Computed values

According to DFT-r2SCAN, a neutral N vacancy (site 1 of 2) in Zr3N2 in R3m (calculated in a cell of 35 atoms) has an average nearest-neighbor outward relaxation at the defect site of 0.039 angstrom and a maximum host-atom displacement Δr_max of 0.103 angstrom.